First-principles data

r²SCAN run on monoclinic TiWAl6 (No. 12) finished: density of electronic states g(E) within roughly 0.4 eV on either side of the Fermi level = 0.240 states/eV per atom
r²SCAN run on NbMo (Cmmm) finished: density of electronic states g(E) within roughly 0.4 eV on either side of the Fermi level = 0.659 states/eV per atom